Simulation summary

- silver manganese chloride (Ag₅Mn₂Cl₁₂) in C2/m: r2SCAN+U μ0M 0.21 T, spin polarization at the Fermi level 77 %
- Y4Mg3Fe2 in P2/m: DFT-r2SCAN μ0M 0.15 T, spin polarization at the Fermi level -12 %
- Co4Ni2Ir3 in C2/m: DFT-r2SCAN μ0M 1.12 T, spin polarization at the Fermi level -41 %
- potassium sodium plutonium chloride (K₂NaPuCl₆) in P2₁/c: r2SCAN+U μ0M 0.20 T